Calculated properties

compound; space group; system; functional; density of electronic states g(E) within roughly 0.4 eV on either side of the Fermi level [states/eV per atom]
Au4BaMg6; P-6m2; -; LDA (VWN); 0.490
Zr2IrP; P-1; Ti substituting for Zr (next to 3 Ir and 4 P), 1 in 16; r2SCAN+SOC; 0.617